First-principles data

formula	space group	method	ΔEf [eV/atom]	experimental value
SiGe	P-6m2	MACE-MPA-0 (machine-learned potential)	0.02	-
MoRu2Al	Fm-3m	DFT-PBE	-0.32	-
BeTiSi	P6_3/mmc, #194	DFT (LDA)	-0.59	-
wurtzite ZnO	-	DFT-PBEsol	-1.49	formation enthalpy -83.17 kcal/mol (powder, 298 K, inactive, BET 0.5 m2/g)